Computed values

At the HSE06 level, Na substituting for Zn (NaZn) in ZnInGaO<sub>4</sub> (R3m, #160) shows a closest sodium–oxygen distance, charge state +1 of 2.07 Å, an off-centre displacement of the Na atom at charge +1 of 0.52 Å, a closest sodium–oxygen distance, charge state 0 of 2.14 Å, an off-centre displacement of the Na atom at charge 0 of 0.07 Å, a closest sodium–oxygen distance, charge state -1 of 2.15 Å and an off-centre displacement of the Na atom at charge -1 of 0.05 Å.